Calculated properties

r2SCAN gives Pd2TmSi (Pnma) (remark: 4f moments left out) a magnetic moment per atom of 0.00 μ_B/atom.
r2SCAN+rVV10 predicts that SnPd2Sr2 (Fdd2) has a magnetic moment per atom of 0.00 μ_B/atom.
r2SCAN+U gives Ba2CeMnO5 (Imma) a magnetic moment per atom of 0.00 μ_B/atom.
r2SCAN predicts that Hf5Ge4 (Pnma) has a magnetic moment per atom of 0.00 μ_B/atom.
r2SCAN gives TlNbTi2 (P4/mmm) a magnetic moment per atom of 0.00 μ_B/atom.
r2SCAN+rVV10 predicts that InSeS (P2_1/c) has a magnetic moment per atom of 0.00 μ_B/atom.
r2SCAN gives Li2BaBi2 (P4/nmm) a magnetic moment per atom of 0.00 μ_B/atom.
HSE06 predicts that ZnPrSbO (P4/nmm) (remark: 4f moments left out) has a magnetic moment per atom of 0.00 μ_B/atom.
r2SCAN predicts that InIrLu2 (P4/mmm) has a magnetic moment per atom of 0.00 μ_B/atom.
r2SCAN+rVV10 gives half-Heusler yttrium palladium bismuthide a magnetic moment per atom of 0.00 μ_B/atom.
r2SCAN gives AlFe2Dy (P-3m1) (remark: 4f moments left out) a magnetic moment per atom of 1.07 μ_B/atom.
r2SCAN+rVV10 gives β-AlGaO3 a magnetic moment per atom of 0.00 μ_B/atom.
r2SCAN predicts that double perovskite TaDySr2O6 (remark: 4f moments left out) has a magnetic moment per atom of 0.00 μ_B/atom.
r2SCAN predicts that cesium tetrathiomolybdate (Pnma) has a magnetic moment per atom of 0.00 μ_B/atom.
r2SCANh gives Ti15AlO32 (P-4m2) (remark: the magnetic order is undecided) a magnetic moment per atom of 0.02 μ_B/atom.
r2SCAN predicts that MnZrGe2 (Pbam) has a magnetic moment per atom of 0.00 μ_B/atom.